Calculated properties

formula, system, method, remark, result
splitting of CH3C(CH2)(CH3)N* into co-products CH3C(CH3)N* and CH2* on the (110) face of molybdenum, -, RPBE//rev-vdW-DF2, not checked against measurements, ΔE_r (each adsorbed species calculated separately) -0.23 eV
cyclo[C(CH(CH2)(CH3))CHCHC(CH3)CHCH](ads) → cyclo[C(C(CH2)(CH3))CHCHC(CH3)CHCH](ads) + H(ads) on Ru(10-15), -, rev-vdW-DF2, not checked against measurements, ΔE_r (each adsorbed species calculated separately) -0.66 eV
decomposition of surface-bound SiH2OC(CH3)(CHC(CH3)(O)) to adsorbed acetylacetonate and adsorbed SiH2 on iridium (111), acac: acetylacetonate, RPBE//rev-vdW-DF2, not checked against measurements; a pose with a barely broken bond is lower, ΔE_r (each adsorbed species calculated separately) -0.02 eV
amorphous SiO2 with 4.1 OH/nm², "reaction O-H* + Hf(MeCp)2Me(OMe) → O-Hf(MeCp)2Me* + MeOH (Hf(MeCp)2Me(OMe) = methoxo(methyl)bis(methylcyclopentadienyl)hafnium) at a full inhibitor layer of (dimethylamino)trimethylsilane (bound by SiMe3(NMe2) + H* → SiC3H9* + C2H7N; 2.8 per nm²), less one molecule per cell,, surface cell area 1.45 nm²", optB88-vdW//r²SCAN+rVV10, not checked against measurements; one patch of a glass that a learned potential made; the slab has a lower form, E(adsorbed products) − E(separated reactants) -0.64 eV
a-Si3N4 surface bearing 4.3 NH2 groups and 4.3 NH groups per nm², "reaction [C2H3O2]* + Hf(NMe2)4 → NMe2* + [C2H3O2]Hf(NMe2)3 (Hf(NMe2)4 = tetrakis(dimethylamido)hafnium) at a full inhibitor layer of acetic acid (bound by AcOH + NH2* → C2H3O2* + NH3; 4.3 per nm²), less one molecule per cell,, surface cell area 1.16 nm²", ωB97M-V//r²SCAN+rVV10, not checked against measurements; its edge-sharing tetrahedra may be unusually reactive; one patch of a glass that a learned potential made; the slab has a lower form, E(adsorbed products) − E(separated reactants) -1.91 eV
pristine Cu(111), "reaction [C6H13S]* + HfCl4 → Cl* + [C6H13S]HfCl3 at a full inhibitor layer of hexanethiol (bound by HexSH → C6H13S* + ½ H2; 6.1 per nm²), less one molecule per cell,, surface cell area 1.48 nm²", optB88-vdW//r²SCAN+rVV10, not checked against measurements, reaction energy from the separated reactants to the separated products 1.39 eV
bond scission of adsorbed BH2Cl that gives BH2* and Cl* on rhodium (111), -, optB88-vdW//rev-vdW-DF2, not checked against measurements, ΔE_r (each adsorbed species calculated separately) -0.40 eV
"breakup of surface-bound CHNH into surface-bound HCN and H fragments on (021)-oriented, Si-terminated C49 TiSi2 (crystal axes chosen so that a < c < b)", -, r²SCAN+rVV10//rev-vdW-DF2, not checked against measurements, ΔE_r (each adsorbed species calculated separately) -0.15 eV
reaction N2* → 2 N* on Al-terminated γ-TiAl(110), -, optB88-vdW//rev-vdW-DF2, not checked against measurements, ΔE_r (each adsorbed species calculated separately) -3.06 eV
dimer-reconstructed Si(100)-(2×1) surface with each dimer atom capped by one H, "etch step F2(g) → F (on a further Si and a further Si) + F (on the site's own Si), with the surface's Si-Si and Si-Ge parted (the first reaction of F2 near the Si-Ge back bond of (*Ge)2(*GeH)SiH; Ge in place of three of the site's Si neighbours), 1.18 nm² supercell", r²SCAN+rVV10, not checked against measurements, E(product) − E(separated reactants) -5.80 eV
reaction W(N(CH3)2)* + O* → W(CH3NCH2)* + OH* on W(110), -, r²SCAN+rVV10//rev-vdW-DF2, this method puts whole depositions too far uphill, ΔE_r (each adsorbed species calculated separately) 0.44 eV
dissociation of adsorbed Al(CH3CH(CH2)CH3)2F into adsorbed Al(CH3CH(CH2)CH3)F and CH3CH(CH2)CH3 on Al/Rh-terminated RhAl(110), -, r²SCAN+rVV10//rev-vdW-DF2, this method puts whole depositions too far uphill, ΔE_r (each adsorbed species calculated separately) -0.03 eV